TM gives a neutral O vacancy in HCuOF (P21/c) (32-atom cell) (remark: doubtful) a calculated largest Eg near the Fermi energy of 0.811 eV.

evGW0@r2SCAN predicts that MgZn2S2Se (Cm) has a calculated largest Eg near the Fermi energy of 3.670 eV and a calculated gap between the highest occupied and lowest unoccupied levels of 3.670 eV.

evGW0@r2SCAN predicts that a neutral Ba vacancy in NaBa4CuC2O10 (I-42m) (36-atom cell) has a calculated largest Eg near the Fermi energy of 3.385 eV and a calculated gap between the highest occupied and lowest unoccupied levels of 3.385 eV.

HSE06 predicts that sodium on the barium site (NaBa) (site 2 of 2) in Ba2HfSe4 (P2_1/m) (12.5% Na-doped) has a calculated largest Eg near the Fermi energy of 2.791 eV and a calculated gap between the highest occupied and lowest unoccupied levels of 0.000 eV.